| Formula | Space group | Theory | Result |
|---|---|---|---|
| RhMoNbTi | P4mm, No. 99 | DFT-r2SCAN | titanium 3d density of states at the Fermi energy per eV per titanium atom 0.34; niobium 4d density of states at the Fermi energy per eV per niobium atom 0.35; molybdenum 4d density of states at the Fermi energy per eV per molybdenum atom 0.28; rhodium 4d density of states at the Fermi energy per eV per rhodium atom 0.40 |
| Ga3AuMg3 | C2/m, No. 12 | DFT-r2SCAN | gold 5d density of states at the Fermi energy per eV per gold atom 0.062; gallium 4s density of states at the Fermi energy per eV per gallium atom 0.051; gallium 4p density of states at the Fermi energy per eV per gallium atom 0.41 |
| Mg2ScGe | P4/mmm, No. 123 | DFT-r2SCAN | scandium 3d density of states at the Fermi energy per eV per scandium atom 0.89; germanium 4s density of states at the Fermi energy per eV per germanium atom 0.002; germanium 4p density of states at the Fermi energy per eV per germanium atom 0.13 |
| Au2AgMg5 | Pbam, No. 55 | DFT-r2SCAN | silver 4d density of states at the Fermi energy per eV per silver atom 0.023; gold 5d density of states at the Fermi energy per eV per gold atom 0.038 |
| Cu5ZnGaAl2 | Cmc21 | DFT-r2SCAN | copper 3d density of states at the Fermi energy per eV per copper atom 0.086; zinc 3d density of states at the Fermi energy per eV per zinc atom 0.009; gallium 4s density of states at the Fermi energy per eV per gallium atom 0.13; gallium 4p density of states at the Fermi energy per eV per gallium atom 0.37; aluminum 3p density of states at the Fermi energy per eV per aluminum atom 0.33 |
| In4PdIrSc2 | Amm2, No. 38 | DFT-r2SCAN | scandium 3d density of states at the Fermi energy per eV per scandium atom 0.84; iridium 5d density of states at the Fermi energy per eV per iridium atom 0.36; palladium 4d density of states at the Fermi energy per eV per palladium atom 0.15; indium 5s density of states at the Fermi energy per eV per indium atom 0.034; indium 5p density of states at the Fermi energy per eV per indium atom 0.36 |
| Pd6GeBi | P4/mmm, No. 123 | DFT-r2SCAN | palladium 4d density of states at the Fermi energy per eV per palladium atom 0.28; germanium 4s density of states at the Fermi energy per eV per germanium atom 0.020; germanium 4p density of states at the Fermi energy per eV per germanium atom 0.37; bismuth 6s density of states at the Fermi energy per eV per bismuth atom 0.040; bismuth 6p density of states at the Fermi energy per eV per bismuth atom 0.65 |
| La6SbS4 | Cmcm | r2SCAN+rVV10 | lanthanum 5d density of states at the Fermi energy per eV per lanthanum atom 0.95; lanthanum 4f density of states at the Fermi energy per eV per lanthanum atom 0.15; antimony 5s density of states at the Fermi energy per eV per antimony atom 0.006; antimony 5p density of states at the Fermi energy per eV per antimony atom 0.074; sulfur 3p density of states at the Fermi energy per eV per sulfur atom 0.068 |